First-principles data

Ga2Te5 in I4/m, no. 87, +2.4% [001] uniaxial strain by PBEsol -> lowest optical phonon at the zone centre (negative if imaginary) 58.02 cm⁻¹
Ni2Au in I4/mmm by AM05 -> volume 12.6 Å³/atom